DFT results

According to rev-vdW-DF2//r²SCAN+rVV10, the etch step (*Si)3SiF + HCl(g) → (*Si)2SiClF + *SiH (HCl breaking the Si-Si back bond) on Si(111), with one H on each top Si atom (1.15 nm² cell) (remark: not checked against measurements) has an E$_{ads}$ before reaction (negative = bound) of -0.21 eV and an E(product) − E(separated reactants) of -0.13 eV.
According to a collision-limit estimate on PBE0-D3(BJ), the gas-phase reaction Pd(dmae)2 → Pd(dmae) + dmae (dmae: 2-dimethylaminoethoxo) (remark: not checked against measurements) has a log10 of an upper bound on the high-pressure rate constant in s⁻¹ at 200 °C of -18.7, a log10 of an upper bound on the high-pressure rate constant in s⁻¹ at 300 °C of -11.4 and a log10 of an upper bound on the high-pressure rate constant in s⁻¹ at 400 °C of -6.4.
At the DD-PBE0 on r²SCAN geometries level, amorphous Al$_{2}$O$_{3}$ with one added Ir atom (Fermi level at the middle of the band gap) (remark: not checked against measurements; a learned potential made the glass) shows an equilibrium charge state of 1 e.
At the HSE06 level, an As dopant on an Al site (As$_{\mathrm{Al}}$) in α-Al$_{2}$O$_{3}$ (charge -3, spin 1/2, about C1 symmetry, nucleus: O with 3 Al at 1.77 to 1.91 Å and 1 As at 2.01 Å, 2.01 Å from the atom with the most spin) (remark: this charge is never the stable one) shows a ¹⁷O principal hyperfine coupling constant (smallest in magnitude) of -17.9 MHz, an intermediate-magnitude principal value of the ¹⁷O hyperfine tensor of -19.3 MHz, a ¹⁷O A-tensor eigenvalue of largest magnitude of -42.3 MHz and a core contribution to the ¹⁷O Fermi contact term of 5.08 MHz.
According to ωB97M-V/SMD//B3LYP-D4, H$_{3}$PO$_{4}$ attack on a Ga(OH)$_{2}$(H$_{2}$O)-AsH$_{2}$ cluster representing GaAs with Ga–As bond rupture in aqueous medium (1 further explicit water, etchant at 1 mol/L, a path on which the metal first binds the new group) (remark: this method missed its lab check; a structure keeps a stray imaginary mode; includes the metal's uptake of water; the metal may hold too few waters) has a relative Gibbs energy of the pre-reactive complex (25 °C, separated reactants as zero) of -24.4 kJ mol⁻¹.
At the PBEsol level, CoSi$_{2}$ (space group Fm$\bar{3}$m) (CaF2-type, (111) biaxial tension, equal in-plane strains, zero out-of-plane normal stress) (remark: not checked against measurements; in r2SCAN an instability sets in before the peak) shows an ideal biaxial strength (first maximum of the true stress) of 31.9 GPa and an in-plane equibiaxial strain ΔL/L$_{0}$ at the stress peak of 20 %.
According to B2GP-PLYP-D3(BJ)//ωB97X-D3(BJ), gaseous MoOI2⁻ (doublet, anion of: diiodooxomolybdenum) has a quartet-state electronic energy with respect to the doublet state of 0.28 eV.
According to RPBE on r²SCAN+rVV10 geometries, Ga adatom on freestanding h-BN monolayer with one B vacancy and 3 O substituents on its rim (remark: the same calculation in r2SCAN+rVV10 missed its lab check) has a depth of the deepest binding site below the free-atom energy (positive if bound) of -0.03 eV, a penetration transition-state energy vs. free atom of 3.31 eV, an energy of the lowest-energy site referenced to the adatom on the pristine sheet of -0.04 eV and an energy relative to an adatom on the pristine sheet at the transition state for passing through of 3.24 eV.
At the r²SCAN+rVV10 level, amorphous SiO$_{2}$ with 4.1 F per nm², with adsorbed NH$_{2}$ (molecular adsorption, coverage 0.69 nm⁻²) (remark: not checked against measurements; one small patch, and a learned potential made the glass; the surface is metastable, as it has a lower form) shows an electronic adsorption energy ΔE$_{ads}$, exothermic negative of -0.43 eV.
According to r²SCAN with semicore states, a Ga atom (bonded to 4 O at 1.81 to 1.87 Å) (the lower in coupling of 2 such) in amorphous indium gallium zinc oxide with an atomic ratio of In:Ga:Zn = 1:3:2 (defect-free, melt-quenched sample 4) (remark: such values missed their lab check; a learned potential made the glass) has a C_Q (e²qQ/h) of ⁷¹Ga of -12.2 MHz.
At the HISS level, a missing In atom (v$_{\mathrm{In}}$) in bixbyite In$_{2}$O$_{3}$ (space group Ia$\bar{3}$) (In site type: 6 × O at mean 2.19 Å, spin polarization 3 μB at q = +2 and 2 μB at q = +1) (remark: the same atoms are lower as another defect; the spin is unsure; from an extrapolated curve; such barriers missed their lab check, and real ones can be far lower) shows an electron capture barrier E$_{b}$ (classical, CCD, initial charge state q = +2) of 0.28 eV.
According to r2SCAN, Si-terminated fluorite NiSi2(111) with an ordered adlayer of one O atom per primitive surface cell (cut leaving the top layer 0.78 Å over a (Ni) layer, smallest surface repeat unit) (remark: not checked against measurements; the layer's order was imposed; the layer has no moiré or disorder to scatter from) has an interband reflection probability of electrons of 0.20.